Computed values

Compound  Symmetry  System  Theory  Remark  Result
the reaction AlI* + H* → Al* + HI* on Al/Cu-terminated θ-CuAl2(101)  -  -  rev-vdW-DF2  this method puts whole depositions too far uphill  reaction energy at infinite separation of the adsorbed species 1.48 eV
α-cristobalite SiO₂(101) surface with 4.9 single silanol groups per nm²  -  band of the symmetric N-C stretch of CH3 bonded to N (mixed with the rock of CH3 bonded to N; Si-N stretch of N bonded to two C and Si; the higher in wavenumber of 2 such; one mode per cell) at the reacting site after the step O-H* + SiMe2(NMe2)2 → O-SiMe(NMe2)2* + CH4, cell covering 1.6 square nanometres  r2SCAN+rVV10  the product may have lower forms  d_avg of the bonds involved in the stretching mode 1.450 Å; k_∥ (Cartesian, interatomic, along the bond) 21.3 eV/Å²; participation of the named motion in the band 41 %
amorphous In2O3  -  O atom (bonded to 4 In at 2.11 to 2.41 Å), defect-free, quenched sample 6  r2SCAN meta-GGA  such values missed their lab check; a learned potential made the glass  electric quadrupole coupling constant C_Q of the O-17 nucleus 3.79 MHz; EFG asymmetry parameter η 0.33
thermal ALD of Ni on Ni(111) from Ni(EtCp)2, then O3, then H2  -  doses: 10 Pa for 2 s then 100 Pa for 10 s then 100 Pa for 10 s, with 5 s purges  a mean-field microkinetic model on optB88-vdW//rev-vdW-DF2 (worse than guessing on published processes)  this model missed its lab check; the model has no sink for the precursor's carbon, so any that stays limits growth; self-limited growth  net Ni loading per cycle at T = 200 °C 1.8 atoms/nm²; net Ni loading per cycle at T = 300 °C 1.8 atoms/nm²; net Ni loading per cycle at T = 400 °C 1.8 atoms/nm²
β-Ga2O3  C2/m  Gd on Ga's site, octahedral Ga site, neutral  r2SCAN meta-GGA  -  on-site IFC of Gd (softest axis) 14.4 eV/Å²; intermediate principal value of the onsite force-constant tensor Φ_ii of the gadolinium atom 19.9 eV/Å²; largest eigenvalue of the on-site force-constant matrix of Gd 24.2 eV/Å²
In-Ga-Zn oxide (amorphous, 2:1:3 metal atomic ratio)  -  O atom (bonded to 1 In, 1 Ga and 2 Zn; 2.64 Å from the defect) at an O vacancy holding one H (charge -1; as H on metal; the missing O was bonded to 3 In and 1 Zn; nearest metals In at 2.0 Å, Zn at 2.4 Å, In at 2.4 Å, In at 2.5 Å and Zn at 2.9 Å)  LAK on r2SCAN geometries  such values missed their lab check; a learned potential made the glass; metals trap two of the electrons, and in HSE06 such forms are almost never as stable as charge +1; includes a lasting rearrangement of the glass  electric quadrupole coupling constant C_Q of the O-17 nucleus 1.51 MHz
tetragonal ZrAl₃  #139  (101) surface, D023 structure, 15.6 Å slab, with a stepped cut in a cell of 8.00 × 9.06 Å at 77°, on one of the slab's two faces, for the Al atom 0.43 Å below the outermost atom  r2SCAN meta-GGA  -  q_Bader (lower of 2 distinct values) -0.25 e; Bader atomic charge (maximum of 2 unique values) -0.24 e; smaller of the 2 distinct shortest Al–Al distances 2.59 Å; larger of the 2 distinct shortest Al–Al distances 2.593 Å
gaseous RuHCl4I  -  -  ωB97M-V//ωB97X-V  spin-contaminated; a species has a lower, rearranged form  ground-state spin multiplicity 3